crystal  system  method  remark  out-of-plane IR intensity per cell [km/mol]
GaN(10-10), with one NH2 on each top Ga and one H on each top N  band of the antisymmetric N-H stretch of weakly hydrogen-bonded NH2 bonded to Ga (one mode per cell) at the reacting site after the step N-H* + HfCl4 → N-HfCl3* + HCl, 1.0 nm² cell  r2SCAN+rVV10  not checked against measurements; the product may have lower forms  0.0
amorphous InGaZnO4 with 6.9 OH/nm²  band of the skeletal bend at O bonded to Al, C and Ga (mixed with the Al-O stretch of O bonded to Al, C and Ga; one mode per cell) at the reacting site before the step O-AlMe(OiPr)* + H2O → O-Al(OH)(OiPr)* + CH4 (earlier: AlMe2(OiPr) monomer binds at O-H and loses Me as CH4), simulation cell of 1.2 nm²  rev-vdW-DF2  not checked against measurements; one small patch, and a learned potential made the glass  0.0